InZnPS (R3m, rhombohedral), Cd dopant on a Zn site, 1 out of 7
functional: r²SCAN
substitution energy: 0.1 eV

Pd8In2Bi (Cmmm), Cd substituting for In, 1 in 6
functional: BEEF-vdW
remark: doubtful: it includes the strain energy of another functional's geometry
substitution energy: 0.7 eV

Bi₃Ba₇O₂ (I4/mmm, tetragonal), Sb dopant on a Bi site (9-fold site), 1 out of 6
functional: PET-MAD-S 1.6 (machine-learned potential)
substitution energy: -0.3 eV

PtTe (P6₃/mmc, hexagonal), Sb dopant on a Pt site, 1 out of 16
functional: GGA-PBEsol
remark: doubtful: two programs disagree under PBEsol
substitution energy: 1.2 eV